crystal & symmetry & functional & remark & enthalpy of mixing ΔH$_{mix}$ from the Imm2 end members MgCdZnS$_3$ and MgCdZnSe$_3$ [meV per atom] \\
\hline
Mg$_2$Cd$_2$Zn$_2$Se$_5$S & No. 5 & DFT-r2SCAN & doubtful: it includes the strain energy of another functional's geometry & -0.029 \\